formula	symmetry	case	functional	remark	result
a-Si₃N₄ with 4.3 NH₂ sites/nm² and 4.3 NH sites/nm²	-	band of the umbrella of CH3 bonded to N (6 modes per cell) at the reacting site after the step N-H* + Hf(NMe2)4 → N-Hf(NMe2)3* + HNMe2, lateral cell size 1.2 nm²	r2SCAN+rVV10	not checked against measurements; one small patch, and a learned potential made the glass; the product may have lower forms	infrared band strength per cell for out-of-plane polarisation 1.1 km/mol
Ru	P63/mmc	adsorbed atomic P on the (0001) surface, unreconstructed, with the A step (close-packed, with a square microfacet), on the vicinal (01-19) surface with terraces 10.5 Å wide on average, between A and B steps in turn, one P per 8.1 Å of step, with P at the step, bonded to 2 Ru of the step's foot, 2 Ru of the step's edge and 1 Ru of the terrace	RPBE on rescaled PBEsol geometries	not checked against measurements	ΔE vs. lowest-energy terrace site -0.66 eV